| Formula | Symmetry | System | Theory | Remark | Result |
|---|---|---|---|---|---|
| (2×4) mixed-dimer phase of the bare GaP(001) surface | - | reaction AsH3(g) → AsH2* + H* (dissociative adsorption; AsH2 goes to the Ga atom and H to the P atom) at the two atoms of one dimer (bare Ga and bare P), surface cell area 2.36 nm² | ωB97M-V//r²SCAN+rVV10 | r2SCAN+rVV10 missed its lab check on barriers | Ea from the adsorbed state 1.10 eV; ETS relative to separated reactants 0.58 eV; reverse activation energy 1.70 eV |
| cubic Laves phase ZrW2 | - | at the r2SCAN equilibrium geometry | r²SCAN with spin–orbit coupling | - | ρλ at constant λ 15.5 ×10⁻¹⁶ Ω m² |
| the gas-phase dissociative electron attachment e⁻ + GaCl2(SMe) → GaCl2 + SMe⁻ | - | - | ωB97M-V//ωB97X-D3(BJ) | not checked against measurements | thermodynamic energy threshold E_thr at 0 K 1.44 eV |
| wurtzite-structure AlN with 6.25% anion-site occupancy by oxygen and 2.08% charge-compensating metal-site vacancies | - | (0001) thin film biaxially strained by +1%, Al47N45O3 simulation cell | HSE06 on r²SCAN+rVV10 geometries | this method missed its lab check | calculated electronic band gap (counting any defect levels) 4.52 eV |
| Ca3Ag2Al7 | R-3m | r2SCAN structure | r²SCAN + Boltzmann transport with a constant mean free path | this method missed its lab check; the mean Hall coefficient's sign depends on the scattering that is assumed; the bands' parts of the mean Hall coefficient nearly cancel, so unequal scattering could change even its sign | weak-field ordinary Hall coefficient at 295 K with the magnetic field along the a axis -0.962 ×10⁻¹⁰ m³/C; ordinary weak-field Hall coefficient at 295 K with the field along the c axis (negative for electron-like carriers) 1.66 ×10⁻¹⁰ m³/C; ordinary Hall effect (OHE) coefficient averaged over orientations at 295 K (weak field, negative for electrons) -0.088 ×10⁻¹⁰ m³/C |
| oxidative addition RhH(CO)3(g) + HI(g) → RhH2I(CO)3(g) | - | - | r²SCAN-D4//ωB97X-D3(BJ) | the same calculation in ωB97M-V missed its lab check on transition metals' reaction enthalpies; the path may end in a higher isomer of the product | ΔHr(T = 298 K) -86.4 kJ/mol |
| ZrO2 (Pca2₁) doped with Ti at 6.25% of the cation sublattice | - | (001) film, biaxial strain ε = 0%, one Zr30Ti2O64 quasirandom cell, lowest-lying unconstrained +P to −P path found, 32 f.u. | HSE06 on r²SCAN+rVV10 geometries | - | calculated electronic band gap (at the transition state) 4.99 eV |
| RuCpEt(CO)2 adsorbed on W(110), with half a layer of O in threefold hollows (2×1) | - | not dissociated, surface concentration 0.88E14 cm-2 | rev-vdW-DF2 | - | shortest bond from adsorbate C to surface W 2.27 angstrom |
| aqueous cleavage of the Si-O bond of Si(OH)2F-OSi(OH)3 (a cluster model of SiO2) by water (helped by acetic acid) | - | plus 3 explicit H2O, etchant conc. 1 M, proceeding associatively | ωB97M-V/C-PCM//B3LYP-D4 | this method missed its lab check; the change with temperature is unreliable | lg(k/s⁻¹) per bond from Eyring theory at 80 °C and c(etchant) = 1 mol/L 2.2 |
| elementary step *HF → *F + *H on Cu(111) | - | - | rev-vdW-DF2 | not checked against measurements | ΔrE for separately adsorbed species -0.23 eV |
| Rh adatom on suspended graphene with a 5-7 tilt grain boundary (misorientation angle 21.8°) | - | activated state for permeation through the membrane | r²SCAN+rVV10 | - | distance of the atom from the monolayer mid-plane 0.01 angstrom; Bader effective charge of Rh, positive for electron loss 0.60 e; Hirshfeld atomic spin moment, Rh 0.34 μ_B; net spin magnetization 1 μ_B; distance of closest approach between Rh and C atoms 1.83 angstrom; energy cost of deforming the sheet 10.14 eV |
| the gas-phase dissociative electron attachment e⁻ + HMe-amd → CH3NCCH3⁻ + NHMe | - | parent molecule: N,N'-dimethylacetamidine | CCSD(T)//ωB97X-D3(BJ) | not checked against measurements | thermodynamic energy threshold E_thr at 0 K 3.24 eV |